Computed values

According to ωB97M-V/SMD//B3LYP-D4, the first transition state in the aqueous cleavage of the W-O bond of WO2(OH)-OWO2OH (a cluster model of WO3) by acetic acid (3 further explicit waters, etchant at 1 mol/L, a path on which the metal first binds the new group; at this point: W-O forms) has a WBI(W–O_leaving) of 0.88.
According to r²SCAN, a Zn atom (neighbours O at 1.87, 1.96 and 1.98 Å; nearest metal In at 3.19 Å; 2.28 Å from the defect) at an O vacancy (charge +2; the missing O was bonded to 2 In and 2 Zn; nearest metals Zn at 2.3 Å, In at 2.3 Å, In at 2.4 Å, Zn at 2.9 Å and Zn at 3.2 Å) in amorphous In-Ga-Zn-O (In:Ga:Zn = 1:1:2) (remark: such values missed their lab check; a learned potential made the glass; includes a lasting rearrangement of the glass) has a ⁶⁷Zn C_Q of 49.3 MHz and an asymmetry ηQ of the quadrupole coupling tensor of 0.57.
At the RPBE//r2SCAN+rVV10 level, the reaction O-V(NMe2)3* → O-V(NMe2)(NMeCH2)* + HNMe2 (hydrogen transfer between ligands; following O-H* + V(NMe2)4 → O-V(NMe2)3* + HNMe2; the grafted V is bonded to one O of the surface) on α-cristobalite SiO2(101) with 4.9 single silanols per nm² (1.63 nm² cell) (remark: not checked against measurements; the initial surface has a lower form; the reference surface isn't in its lowest form) shows a reaction energy to the separated products of 0.89 eV and a ΔEr to the adsorbed product state, prior to desorption of 0.80 eV.
At the HSE06 level, V_O + S near the interface of a-HfO2 on a-SiO2 (1.2 Å from interface 1 on the amorphous HfO2 side) (remark: one site in one model; a nearby site is lower; a lower state of another sort isn't counted; a lower structure may be missing; includes a wider rearrangement of the stack; not checked against measurements) shows a S binding energy at fixed charge state q = +2 (free-atom reference, positive = bound) of 2.30 eV and a dissociation energy for release of a free S atom, EF at midgap of a-HfO2 of 3.81 eV.
At the r²SCAN level, Ti on the Mo site at the tetragonal MoSi2(110)‖bcc Ta(110) coincidence interface (replacing the most compressed Mo, coverage one solute atom per 1.06 nm², 3:7 matching of surface cells, rotation 24.7°, Ta strain 1.4% and -3.1%) (remark: not checked against measurements; an idealized interface, with no sites tried inside the Ta) shows a solute binding energy relative to a substitutional site in bulk MoSi2, negative if bound of -0.09 eV.
According to r²SCAN, diffusion of the Al vacancy along the coincidence interface of IrAl(110) with O-terminated α-quartz SiO2(0001) (commensurate 10:6 interface supercell, rotated 0°, SiO2 strained 1.4%/-0.6%) (remark: this method missed its lab check; an idealized interface) has a point-defect segregation energy from bulk IrAl (negative if exothermic) of 1.68 eV.
According to r2SCAN-D4//ωB97X-D3(BJ), the reactant complex of the gas-phase oxidative addition Cu(acac) + Si2H6 → Cu(SiH3)2(acac) (singlet; acac: acetylacetonate) (remark: not checked against measurements) has a ΔH(298 K) relative to separated reactants of -120.3 kJ mol⁻¹.
According to r²SCAN, a C-for-O substitution (C_{O}) in hexagonal La2O3 (net spin moment: 0 μB for charge +4, 1 μB for charge +3, metastable defect configuration for charge +4) (remark: one charge is never the lowest (negative U); the host also self-traps holes; such energies were too low in their lab check) has an Eem^vert (h⁺ capture, initial q = +3) of 0.70 eV and a vertical photoionization energy for hole emission from charge state +4 of 3.10 eV.
At the harmonic transition-state theory on RPBE//rev-vdW-DF2 level, Si3H8(ads) → SiH3SiHSiH3(ads) + H(ads) on Mo3Si(110) (Si termination, Br precoverage 7.4 nm⁻²) (slab cell with a surface area of 1.35 nm²) (remark: the saddle has no imaginary mode on a rigid slab) shows a log10 of the reactive uptake coefficient at 300 °C, excluding site blocking by the layer of -28.7.
According to DLPNO-CCSD(T)/CBS//B3LYP-D4 plus ωB97M-V/SMD solvation, Si nitride Si-N scission by H3PO4 (Si(OH)3-NH2 cluster, aqueous phase) (no further explicit waters, etchant at 1 mol/L, associative path) (remark: this method missed its lab check) has a free energy of the pre-reaction complex with respect to the isolated reactants at 25 °C of -13.8 kJ mol⁻¹, a Gibbs free energy of the first transition state (Si-O bond formation) relative to the separated reactants at 25 °C of -4.3 kJ mol⁻¹, a Gibbs free energy of the intermediate (adduct) relative to the separated reactants at 25 °C of -42.4 kJ mol⁻¹, a Gibbs energy of the Si–N cleavage transition state (TS2) at 25 °C measured from the reactants at infinite separation of -19.8 kJ mol⁻¹ and a Gibbs free energy of the product complex relative to the separated reactants at 25 °C of -80.6 kJ mol⁻¹.
According to DD-r2SCAN, a Tc-for-Zr substitution (Tc_{Zr}) in baddeleyite (ZrO2) (total magnetic moment 2 μB for q = +1 and 3 μB for q = 0) (remark: from an extrapolated curve; such barriers missed their lab check, and real ones can be far lower) has an electron capture barrier Eb (classical, CCD, initial charge state q = +1) of 1.29 eV.
According to r2SCAN+rVV10, a Zr atom (in Cl3Zr; bonded to 3 Cl, and to 2 Si of the surface) of reacted ZrCl4 (split into Cl3Zr (on Si) and Cl (on Si)) on bare Si(111) reconstructed 2×2 with adatoms and rest atoms (θ = 0.65 nm⁻²) (remark: the real surface's full reconstruction is left out; other products may be lower) has a shortest Zr-Cl bond distance of 2.33 angstrom, a longest Zr-Cl bond distance of 2.41 angstrom, a min. Zr-Si bond length (to surface) of 2.74 angstrom, a d_max(Zr–Si_surf) of 2.87 angstrom and a height z (z = 0 at the top heavy atom of the adsorbate-free surface) of 1.8 angstrom.
According to DD-PBE0 on HSE06 geometries, a Mg-for-Si substitution complexed with a Ti-for-Si substitution (Mg_{Si}–Ti_{Si}) in 4H-SiC (4H polytype, charge 0, spin 1, on the quasi-cubic site of Si and the quasi-cubic site of Si, about C1 symmetry, nucleus: Ti with 4 C at 1.91 to 2.03 Å, part of the defect, 4.98 Å from the atom with the most spin) (remark: not checked against measurements; the ground state is unsure; the sign means little, as η is near 1) has a ⁴⁷Ti quadrupolar coupling constant of -18.0 MHz.
According to RPBE//rev-vdW-DF2, the reaction Ir(CH3C(O)CHC(CH2)O)(C2H4)2* → Ir(C2H4)2* + CH3C(O)CHC(CH2)O* on Ir(100) (remark: a bond is so stretched that an adsorbate may be little more than its pieces; the barrier may be too low, as DFT didn't follow the whole path) has a transition-state energy relative to the adsorbed reactant of 0.39 eV.
According to HSE06, a Ca-for-Al substitution complexed with a Zn-for-Al substitution (Ca_{Al}–Zn_{Al}) in AlN (charge -1, spin 1/2, about Cs symmetry, nucleus: Al with 4 N at 1.88 to 1.90 Å, 3.21 Å from the atom with the most spin) has a ²⁷Al quadrupolar coupling constant of 2.12 MHz, an asymmetry of the EFG tensor of 0.24 and a net unpaired spin inside the atomic Voronoi polyhedron of -0.001 electrons.
At the ωB97X-D3(BJ) level, the product complex for the gas-phase abstraction reaction Ta(CH3O)5 + O → Ta(CH3O)4(HCHO) + OH (2S+1 = 3) shows an entropy relative to the separated reactants at 298 K and 1 bar of -124.2 J/(mol K), a bond length d_Ta–O of the additional bond between the two reacting species of 1.94 angstrom, a Mayer bond order of the additional Ta–O bond between the two reactants of 1.14, a Hirshfeld partial charge summed over the first reactant's atoms of 0.36 e and an integrated spin density on the atoms of reactant 1 of 1.99.
At the LDA level, oxygen-deficient Sc-doped rutile TiO2 (2 Ti-site Sc and 1 O vacancy in 8 f.u.) (lowest arrangement found, (110) film clamped to the lattice of RuO2, space group Imm2) (remark: not checked against measurements; for one orientation of the dopants; the film keeps a shear from its dopants' order) shows an in-plane strain εa imposed through the basal lattice constant (tensile > 0) of -3.60 % and a c-parameter misfit strain imposed on the film plane (+ tensile, − compressive) of 1.79 %.
According to ωB97M-V//ωB97X-D3(BJ), the gas-phase dissociative ionization e⁻ + BH2(NiPr2) → BH(NiPr2) + H⁺ + 2 e⁻ (remark: not checked against measurements) has a thermochemical threshold Eth(0 K) of 18.01 eV.
At the PBEsol on rescaled r2SCAN geometries level, a substrate-free layer, 0.69 nm thick, parallel to the (100) plane of Al2Sc (space group Fd-3m) (7 atomic planes, top and bottom surfaces terminated by aluminum) (remark: the relaxation wasn't fully converged; functionals differ widely on its moments) shows a density of states at the Fermi level of 1.18 states/(eV atom).
According to HSE06 on r2SCAN geometries, the 102 O atoms in non-crystalline Ga-Zn oxide of metal composition Ga:Zn = 5:1 (quenched sample no. 7, free of defects) (remark: such values missed their lab check; a learned potential made the glass) has an absolute oxygen-17 quadrupolar coupling C_Q averaged over all oxygen atoms of 5.39 MHz, a site-averaged magnitude of the ¹⁷O NMR quadrupolar coupling C_Q (92 sites with 3 metal atoms in the first coordination shell) of 5.60 MHz and a site-averaged magnitude of the ¹⁷O NMR quadrupolar coupling C_Q (9 sites with 4 metal atoms in the first coordination shell) of 3.26 MHz.
At the PBEsol on r2SCAN geometries level, Mg diffusing by the vacancy mechanism in Ni2Si (space group Pnma) (substitutional on the Ni site, paired with a Ni vacancy, b < a < c setting) (remark: the same calculation in r2SCAN missed its lab check) shows an activation energy for diffusion with a frozen-in vacancy concentration of 1.26 eV.
At the r²SCAN level, a vacancy of O in MgO (space group Fm-3m) (net spin 1 μB at charge +1 and 0 μB at charge 0) (remark: such values missed their lab check) shows a reorganisation energy λ for q = +1, starting at the q = 0 equilibrium geometry of 1.18 eV, a Huang–Rhys factor for lattice relaxation after the charge-state change 0 → +1, evaluated in charge state +1 of 17, an energy of the effective phonon mode at charge +1, 1D configuration coordinate for the +1/0 transition of 62 meV, a reorganisation energy λ for q = 0, starting at the q = +1 equilibrium geometry of 1.16 eV, a Huang–Rhys factor for lattice relaxation after the charge-state change +1 → 0, evaluated in charge state 0 of 17 and an energy of the effective phonon mode at charge 0, 1D configuration coordinate for the +1/0 transition of 63 meV.
According to r2SCAN-D4//ωB97X-D3(BJ), the protonolysis channel of the gas-phase Ta(CH3)3Cl2 + CH3C(O)OH reaction leading to Ta(CH3C(O)O)(CH3)3Cl + HCl (remark: the same calculation in ωB97M-V missed its lab check on activation energies; the saddle lies below the separated products) has an enthalpic barrier at 298 K from infinitely separated reactants along the singlet reaction path of -14.3 kJ mol⁻¹.
At the HSE06 level, Ge on Ga's site with added H near the interface of SiO2 on the polar faces of GaN (interface 1 (SiO2 on Ga-polar GaN(0001)), 3.2 Å into the GaN) (remark: one site in one model; not checked against measurements) shows a H binding energy at fixed charge state q = +1 (free-atom reference, positive = bound) of 0.73 eV, a H binding energy at fixed charge state q = 0 (free-atom reference, positive = bound) of 0.42 eV, an Eb vs. free H atom (EF = EV of GaN, positive when bound) of 3.17 eV, an energy gain on capture of a neutral H atom from vacuum (Fermi level at the centre of the GaN gap, positive if exothermic) of 1.56 eV and a binding energy with respect to free atomic hydrogen for a Fermi level at the GaN conduction-band edge (positive means favourable) of 0.46 eV.
According to r2SCAN+rVV10, one Re atom on free-standing monolayer 1H-WSe2 with two neighbouring Se vacancies in the upper face (at the transition state for passing through) has a height above the mid-plane of the sheet of 0.64 angstrom, a Bader charge on the Re atom of -0.01 e, a Hirshfeld-partitioned spin magnetization on Re of 0.79 μ_B, a net magnetic moment (spin) of 1 μ_B, a shortest Re–Se interatomic distance of 2.48 angstrom and a shortest Re–W interatomic distance of 2.48 angstrom.
At the DD-PBE0 on HSE06 geometries level, a Ga-for-Ge substitution complexed with a Ga-for-Ge substitution (Ga_{Ge}–Ga_{Ge}) in tetragonal GeO2 (charge 0, spin 1, about Cs symmetry, nucleus: Ga with 6 O at 1.87 to 2.08 Å, part of the defect, 2.04 Å from the atom with the most spin) shows a CQ(⁶⁹Ga) of 20.1 MHz and a net unpaired spin inside the atomic Voronoi polyhedron of -0.011 electrons.
According to RPBE, the rearranged defect that replaces one Al with O in Al3Ni (space group Pnma) (remark: not checked against measurements) has a formation energy relative to that of interstitial O next to a vacancy of Al, vacancy on the 8d Al site of -0.48 eV.
At the B3LYP-D4/C-PCM level, the first transition state in the aqueous oxidation of the Si-H bond of Si(OSiH3)(SiH3)2-H (a cluster model of silicon's native oxide) by H2O2 with HF (3 further explicit waters, etchant at 1 mol/L, its parts already together, multistep oxidation; at this point: Si-O forms and 3 H transfers) shows a distance between the central Si and the leaving H of 1.489 angstrom, a magnitude of the imaginary frequency ν‡ of 139 cm^-1, a r(Si–O, forming) of 1.890 angstrom and an entering group–reaction centre–leaving group angle of 89 deg.
According to rev-vdW-DF2, the reaction Al(C2H5)2* + ZrCl4* → Al(C2H5)2Cl* + ZrCl3* on Al-terminated D023-ZrAl3(110) (remark: a reactant or product has no intact minimum) has a d(Zr–Cl) at the transition state for the bond being cleaved of 4.40 angstrom, a TS Al···Cl distance (bond formation) of 3.05 angstrom, a magnitude of the TS imaginary frequency with the slab atoms held fixed of 67 cm^-1 and a transition-state net Bader charge of the adsorbate of -1.78 e.
At the r²SCAN level, a substrate-free layer, 0.42 nm thick, parallel to the (111) plane of OsSi (space group Pm-3m) (5 atomic planes, top and bottom surfaces terminated by silicon) (remark: not checked against measurements) shows an energy ΔE above the bulk crystal at T = 0 K with diamond-phase Si as the reservoir for atoms in excess of stoichiometry of 0.581 eV/atom and a 0 K surface excess energy per nominal area with a diamond-cubic silicon reservoir for off-stoichiometric atoms of 1.55 J/m2.
According to r²SCAN, orthorhombic Pmc2₁ MgZnO2 with Mo at 1.3×10²¹ cm⁻³ on 6.25% of Mg sites (ordered alloy, periodic array of neutral dopants, at the undoped r2SCAN lattice, lowest competing form, site symmetry m) (remark: not checked against measurements) has a relative energy with respect to the preferred configuration with site symmetry 1 of 0.07 eV, an average Mo nearest-neighbor distance of 2.124 angstrom, a shortest nearest-neighbour bond length at the molybdenum atom of 2.072 angstrom, a maximum nearest-neighbour distance of Mo of 2.271 angstrom, a Mo off-center displacement of 0.31 angstrom and a magnetic moment per dopant atom of 3.92 μ_B.
According to r2SCAN molecular dynamics, the recoil ejection of AlCl from the surface of Cl/Al(111) at a coverage of 1.2 atoms/nm² (kick along the outward normal to the group fragment of 1 Al and 1 Cl as a whole, which has 6 Al-Al bonds to the surface and whose Al lies 2.18 Å below the highest atom, 0.83 nm² cell at 0 K, one trajectory after a recoil of 2.819 eV) has a largest displacement in the slab (as the fragment of 1 Al and 1 Cl comes clear) of 0.23 Å.